PBE run on Pt8Ge3Si5 (space group Pm, #6), -1% biaxial strain in the (001) plane finished: lattice constant a = 5.656 Å, lattice constant b = 3.626 Å, lattice constant c = 12.29 Å, density = 12.64 g/cm³, mean distance to the nearest neighbour = 2.447 Å, shortest distance from Si to its first shell of neighbours = 2.405 Å
LDA run on YScTa2O8 (space group P2), +1.5% uniaxial strain along [100], other dimensions held (remark: doubtful) finished: mean electron effective mass = 2.93 m_e